First-principles data

| formula | case | method | remark | P⊥(mid-film)/P⊥(bulk) [%] |
|---|---|---|---|---|
| T-phase (P4mm) PbTiO3 (001) layer between two grounded Pt (001) contacts | 17 cation planes thick, ending in PbO, fcc Pt strained to fit the film, abrupt single-domain model, with Sr in place of all the outermost cations at its top interface, polarized toward the top interface | r2SCAN+rVV10 | not checked against measurements; carriers spilled into the film in r2SCAN+rVV10, so barriers and fields reflect a pinned band edge, not the interface | 72 |